- La3Ni3Al (space group Cmcm): r2SCAN ρλ along the worst axis 22.9 ×10⁻¹⁶ Ω m²
- La2Ni4ZnSb3 (space group P-4m2, #115): r2SCAN ρλ along the worst axis 32.3 ×10⁻¹⁶ Ω m²
- ScPd4Ga (space group C2/m, #12): r2SCAN ρλ along the worst axis 16.3 ×10⁻¹⁶ Ω m²
- Sr2AuZn2 (space group C2/m, #12): r2SCAN ρλ along the worst axis 37.7 ×10⁻¹⁶ Ω m²
- La2Pd3AgSn4 (space group P-4m2): r2SCAN ρλ along the worst axis 21.9 ×10⁻¹⁶ Ω m²
- SrIr2Sb2 (space group C2/m, #12): r2SCAN ρλ along the worst axis 31.6 ×10⁻¹⁶ Ω m²
- V4WRu3 (space group Pmmm, #47): r2SCAN ρλ along the worst axis 12.5 ×10⁻¹⁶ Ω m², degree of spin polarization of the current 15 %
- Zr3Zn4Ga2 (space group C2/m): r2SCAN ρλ along the worst axis 24.4 ×10⁻¹⁶ Ω m²
- Tm5Si2Sb2 (space group Cmce): r2SCAN ρλ along the worst axis 57.0 ×10⁻¹⁶ Ω m²
- Y3MnAu5 (space group R-3, #148): r2SCAN ρλ along the worst axis 38.1 ×10⁻¹⁶ Ω m²
- ordered Hf0.25Zr0.75 (space group Pmmn, #59): r2SCAN ρλ along the worst axis 18.2 ×10⁻¹⁶ Ω m²
- Ba6PtAgAu (space group P-31c): r2SCAN ρλ along the worst axis 68.7 ×10⁻¹⁶ Ω m²
- Pd4Cu2Ag3 (space group C2/m, #12): r2SCAN ρλ along the worst axis 12.3 ×10⁻¹⁶ Ω m²
- Mg3Ag12Zn (space group P4/mmm): r2SCAN ρλ along the worst axis 10.6 ×10⁻¹⁶ Ω m²
- CuAg2Zn5 (space group I4/mmm, #139): r2SCAN ρλ along the worst axis 10.8 ×10⁻¹⁶ Ω m²
- Sc14HfNb (space group Amm2): r2SCAN ρλ along the worst axis 38.2 ×10⁻¹⁶ Ω m², degree of spin polarization of the current 27 %
- LaCo2Cu (space group R3m, #160): r2SCAN ρλ along the worst axis 30.3 ×10⁻¹⁶ Ω m²
- Pd2CuIn (space group Pmmn): r2SCAN ρλ along the worst axis 15.9 ×10⁻¹⁶ Ω m²
- Ti2CrNi9 (space group P4/mmm, #123): r2SCAN ρλ along the worst axis 44.7 ×10⁻¹⁶ Ω m², degree of spin polarization of the current -11 %
- tau1-Fe3Al3Si2: r2SCAN ρλ along the worst axis 128 ×10⁻¹⁶ Ω m²
- Y3Ir4P4 (space group Immm, #71): r2SCAN ρλ along the worst axis 89.2 ×10⁻¹⁶ Ω m²
- La5Ir2Pt (space group Cmcm, #63): r2SCAN ρλ along the worst axis 66.5 ×10⁻¹⁶ Ω m²
- Sc2Au4ZnSn (space group R-3m): r2SCAN ρλ along the worst axis 14.5 ×10⁻¹⁶ Ω m²
- LiLa2Pt4Ge3 (space group P-4m2, #115): r2SCAN ρλ along the worst axis 36.2 ×10⁻¹⁶ Ω m²